Ga2AlN2As [P63mc]
functional: LDA
DOS within ~0.4 eV of E<sub>F</sub>: 0.173 states/eV per atom

4Hb-TaS<sub>2</sub> [P6<sub>3</sub>/mmc], under uniaxial strain of +3% in the [1-100] direction
functional: HSE06+D3(BJ)
DOS within ~0.4 eV of E<sub>F</sub>: 0.402 states/eV per atom